Simulation summary

r²SCAN+rVV10 on rescaled rev-vdW-DF2 geometries gives outward diffusion of N at the W(110) surface (1.8 N atoms/nm², from its most stable site up to 2.15 Å deep to that on the surface) an overall energy barrier without zero-point correction of 0.22 eV.

r²SCAN+rVV10 on rescaled rev-vdW-DF2 geometries predicts that inward migration of H at the Si-terminated t-MoSi2(112) surface (H_ads → H_sub for the weakest-bound of 8 adatoms per cell (9.7 atoms nm⁻²), minimum-energy sites, subsurface site taken within the first 2.15 Å, coadsorbates staying on the surface) (remark: not checked against measurements) has an overall energy barrier without zero-point correction of 1.60 eV.